First-principles data

Task: estimate the rev-vdW-DF2 result for the bond-breaking step CH3OH* → CH2OH* + H* on bromine-precovered molybdenum (321), 6.3 Br nm⁻² (slab cell with a surface area of 1.11 nm²) (remark: the layer rearranges into a higher form than its reference, and a lower one may exist).
Answer: dTS(C-H), breaking bond 1.52 angstrom, magnitude of the imaginary frequency at the transition state in the rigid-slab approximation 961 cm-1, transition-state net Bader charge of the adsorbate -0.19 e and ΔZPE‡ (forward) -0.15 eV

Q: What does rev-vdW-DF2 give for the reaction Cu(hfac)(cod)* → Cu(cyclo[CH2CH2CHCHCH2CHCHCH])(hfac)* + H* on Al-terminated θ-CuAl2(001) precovered with 13.7 H per nm² (1.83 nm² cell, cod: 1,5-cyclooctadiene, hfac: hexafluoroacetylacetonate) (remark: the surface itself rearranges; the layer rearranges into a higher form than its reference, and a lower one may exist; may include a further rebuilding of the surface)?
A: The dTS(C-H), breaking bond is 1.85 angstrom, the magnitude of the imaginary frequency at the transition state in the rigid-slab approximation is 530 cm-1 and the ΔZPE‡ (forward) is -0.21 eV.

Task: estimate the DD-PBE0 result for O-vacancy defect in a-In-Ga-Zn-O of metal composition In:Ga:Zn = 3:1:1 (atomic) (site mean) (remark: a learned potential made the glass; not checked against measurements; some of its traps are shallow in r2SCAN, and may ionise in a larger cell; leaves out sites that trap nothing; at some sites another trap is over 1 eV lower).
Answer: charge-state transition level (2+/0) under the CBM 0.04 eV, E_CBM − ε(+2/0), with any energy-lowering hop made in each charge state -0.14 eV and Ec − Et(+2/0), both charges kept at one site 0.12 eV

Task: estimate the GGA-PBEsol result for F diffusion in bulk hcp Ru (remark: the same calculation in r2SCAN missed its lab check).
Answer: F interstitial migration energy barrier 0.45 eV